Computed values

r2SCAN+rVV10 predicts that a Pca2_1 ZrO2 (001) slab in vacuum (4 cation layers) (polar axis along c, clean surfaces, labeled by the as-cut polarization) (remark: not checked against measurements; the film left that phase as it relaxed, and what it became depends on the search; the k-mesh can miss a band edge) has an ionisation energy (polarization's positive face) of 7.36 eV, an ionisation energy (polarization's negative face) of 7.36 eV, an electron affinity (polarization's positive face) of 3.38 eV, an electron affinity (polarization's negative face) of 3.38 eV and a theoretical band gap (counting any surface states) of 4.0 eV.
one-shot HSE06 on r2SCAN+rVV10 orbitals and geometries gives a Pca2_1 HfO2 (001) slab in vacuum (12 cation layers) (c-axis polarization, per 26 Å² cell: 1 extra F⁻ on the positive side, 1 F in place of O on the negative side) (remark: not checked against measurements; the k-mesh can miss a band edge) an ionisation energy (polarization's positive face) of 7.65 eV, an ionisation energy (polarization's negative face) of 8.03 eV, an electron affinity (polarization's positive face) of 2.37 eV, an electron affinity (polarization's negative face) of 2.75 eV and a theoretical band gap (counting any surface states) of 5.3 eV.
r2SCAN+rVV10 gives a Pca2_1 Hf0.5Zr0.5O2 (110) slab in vacuum (7 cation layers) (spontaneous polarization along c, Hf/Zr/Hf/Zr plane sequence, bare slab) (remark: not checked against measurements; the k-mesh can miss a band edge) an ionisation energy (face with the higher vacuum level) of 5.54 eV, an ionisation energy (face with the lower vacuum level) of 5.40 eV, an electron affinity (face with the higher vacuum level) of 1.96 eV, an electron affinity (face with the lower vacuum level) of 1.82 eV and a theoretical band gap (counting any surface states) of 3.6 eV.